Simulation summary

DD-RSH-CAM run on SrSnO3 (space group Imma) finished: calculated E_g = 4.9 eV [expt.: SrSnO3 (Pnma): optical gap = 3.88 eV (298 K, direct allowed transition, undoped, UV-visible absorption)]
PET-OMat-S (machine-learned potential) run on MgNi₂P₂ (space group I4/mmm) (remark: without LO-TO splitting) finished: highest optical phonon frequency at Γ = 476 cm^-1